DFT results

Within DFT-PBEsol, Cu2O4ScY in P-3m1 is found to have a VRH shear modulus G of 38.26 GPa, a modulus of elasticity (Hill average) of 104.9 GPa, a C11 of 193.8 GPa, a C12 of 72.84 GPa and a C13 of 102.7 GPa.
Within DFT-PBEsol, Ga2MnReSi2 in Imma is found to have a VRH shear modulus G of 139.1 GPa, a modulus of elasticity (Hill average) of 337.6 GPa, a highest zone-center phonon frequency of the computed cell of 445.5 cm-1, an energy relative to the composition-weighted average of ReGaSi and MnGaSi in their P4/nmm forms of 25.49 meV atom⁻¹, a Poisson's ratio from the Hill-averaged bulk and shear moduli of 0.213 and a longitudinal sound velocity vl (polycrystalline) of 6.382 km/s.